Computed values

crystal; symmetry; system; method; net magnetic moment [μB/atom]
Fe5Al2; R-3m; -; r2SCAN; 1.66
CoPtPdNi; I-4m2; (100) surface, 3.8 Å film; BLYP; 0.87